DFT results

compound & space group & system & method & remark & result \\
\hline
CuAgI2 & P-4m2 & - & PBEsol & doubtful & orientationally averaged electronic relative permittivity ε$_r$,∞ 6.238 \\
Ti4NbN5 & I4/m & -1.5% biaxial strain in the (001) plane & PET-OMat-S (machine-learned potential) & - & average volume per atom 9.7 A^3/atom \\
Hg$_4$CdS$_5$ & I$\bar{4}$m2 & - & MACE-MPA-0+D3(BJ) (machine-learned potential) & - & min. optical phonon freq. at Γ (imag. as negative) 18.90 1/cm \\
Lu3ZrN4 & Pm-3m & - & r²SCAN & - & crystal density 10.87 g/cc; mean distance to the closest neighbouring atom 2.341 angstrom; cell length a 4.683 angstrom; average of the 6 shortest interatomic distances from the N site 2.341 angstrom \\